Computed values

| formula | space group | method | calculated Eg (direct) [eV] |
|---|---|---|---|
| Li2SiS3 | Cc | GW (G0W0 from r²SCAN) | 5.120 |